{"compound": "amorphous In-Ga-Zn oxide (In:Ga:Zn = 1:3:2)", "system": "O atom (bonded to 1 Ga and 2 Zn; 3.02 Å from the defect) at interstitial H (charge +1; as a hydroxyl; nearest metals Ga at 2.3 Å, Zn at 2.7 Å, In at 2.7 Å, Ga at 2.9 Å and In at 2.9 Å)", "method": "r2SCAN", "remark": "not checked against measurements; a learned potential made the glass; without the cell's charged background, about 0.2 eV higher per unit of positive charge; with the core hole its sign may differ", "initial-state O 1s core-level binding energy shift relative to the O average in the defect-free film [eV]": -0.02, "initial-state O 1s core-level binding energy shift relative to the same atom in the defect-free structure [eV]": -0.03}